Compound; Space group; Theory; Formation energy from the elements [eV atom⁻¹]
Ag6AuF12; P-1; r2SCAN; -1.25
orthorhombic Ir2ZrIn; No. 47; r2SCAN; -0.66
rhombohedral Ta4C2N; No. 166; r2SCAN; -0.82
La2NiPt; Amm2; r2SCAN; -0.76
monoclinic Ca3CoC4; No. 12; r2SCAN; -0.14
orthorhombic HfZr2CoRh2Al3; No. 38; r2SCAN; -0.77
monoclinic MnInVF6; No. 5; r2SCAN+U; -2.77
monoclinic Rb3Au2TlBi2; No. 6; r2SCAN+rVV10; -0.36
Zr3VRu4; P4/mmm; r2SCAN; -0.56
orthorhombic Nb4VMo3; No. 47; r2SCAN; -0.09
Sc2Pd5In; Pbam; r2SCAN; -0.86
trigonal ordered Hf0.75Zr0.25As; No. 156; r2SCAN; -1.20
orthorhombic Hf3InN; No. 63; r2SCAN; -0.96
monoclinic I2Cl; No. 5; r2SCAN+rVV10; -0.15
rhombohedral Cs2Mg3ScF12; No. 166; r2SCAN; -3.54
Hf3Ti3NiSb2; P-62m; r2SCAN; -0.48